Calculated properties

r²SCAN gives Fe14La2B (space group P4_2/mnm) a largest atomic moment of 3.00 μB, a magnetisation of 1.65 T, a size of the spin polarisation at Fermi level of 26 % and a lead of parallel spins over the best other order of 43 meV per magnetic atom. Experimentally, Fe14La2B (P42/mnm) has a saturation magnetisation of 1.38 T (tetragonal R2Fe14B, 293 K).